At the PBEsol level, Ga6As3Sb2Bi (C2/m, No. 12) (same cell size and shape as Sc6As3Sb2Bi) shows a density of states within about 0.4 eV of the Fermi level of 0.483 states/eV per atom.